α-cristobalite SiO2(101) terminated by 4.9 non-geminal single silanol groups per nm², reaction O-Hf(NEt2)3* → O-HfH(NEt2)2* + EtN=CHMe (β-hydride elimination; following O-H* + Hf(NEt2)4 → O-Hf(NEt2)3* + HNEt2; the grafted Hf is bonded to one O and one OH of the surface), 1.63 nm² cell by r2SCAN+rVV10 (remark: not checked against measurements) → activation barrier 1.86 eV
fluorinated monoclinic ZrO2(-111), with 18.0 F per nm², etch step *ZrF5 + *O + HF(g) + HF(g) → *ZrF5-F + *O-H + HF(g) (HF splitting its H-F bond over ZrF5 and O, with a second HF as the proton's relay), 1.33 nm² cell by r2SCAN+rVV10 (remark: not checked against measurements; a higher saddle may lie on the way; other bonds change too; the barrier may be largely the molecule's release from another site; the saddle covers only a later part of the step; the surface is metastable, as it has a lower form) → activation barrier (from the adsorbed state) 1.83 eV, transition-state energy (relative to the separated reactants) 0.25 eV
amorphous Si2N2O slab bearing NH2 (1.7 nm⁻²), OH (3.4 nm⁻²) and NH (3.4 nm⁻²), reaction O-H* + Si2H6 → O-SiH2(SiH3)* + H2, 1.18 nm² cell by ωB97M-V//r2SCAN+rVV10 (remark: r2SCAN+rVV10 missed its lab check on barriers; its edge-sharing tetrahedra may be unusually reactive; one patch of a glass that a learned potential made; the slab has a lower form) → activation barrier (from the adsorbed state) 1.62 eV, transition-state energy (relative to the separated reactants) 1.06 eV
otherwise clean Si0.75Ge0.25(001)-2×1, reaction H* + H* → H2(g) (recombinative desorption) at the two atoms of one dimer (Si-H and Si-H), 2.41 nm² cell by rev-vdW-DF2//r2SCAN+rVV10 (remark: r2SCAN+rVV10 missed its lab check on barriers; one random arrangement of the alloy) → activation barrier 2.29 eV, reverse barrier (from the adsorbed products) 0.60 eV